{"compound": "ScAuAg", "space_group": "P4/nmm, #129", "method": "GGA-PBEsol", "K_0 [GPa]": 118}
{"compound": "(110) zinc-blende ZnTe surface", "system": "12.8 Å thick", "method": "HSE06@PBE", "electron affinity (EA) [eV]": 3.2, "lab value": "ZnTe (F-43m): electron affinity = 3.5 eV (approximate value)"}
{"compound": "CuPt2NiAl4", "space_group": "Pmmm, #47", "method": "GGA-PBEsol", "average volume per atom [Å³/atom]": 13}
{"compound": "Ta2Nb4As3P3", "space_group": "P1", "system": "Zr substituting for Nb (site 3 of 4), 1 in 16", "method": "BLYP", "DOS within ~0.4 eV of E_F [states/eV per atom]": 0.356}